Simulation summary

| Compound | Symmetry | System | Theory | Result |
|---|---|---|---|---|
| Ge2SnSiC6 | Cm, No. 8 | - | LDA | near-Fermi-level density of states (DOS, window half-width ≈ 0.4 eV) 0.197 states/eV per atom |
| HfNbAg(100) surface | P4/nmm, No. 129 | 8.5 Å thin film | GAM | E_surf 2.1 J/m^2 |
| VHf2NbC4 | C2/m | - | HSE | near-Fermi-level density of states (DOS, window half-width ≈ 0.2 eV) 0.309 states/eV per atom |
| NbW3Mo | Fmm2, No. 42 | - | GGA-PBEsol | mean atomic volume 16 Å³/atom |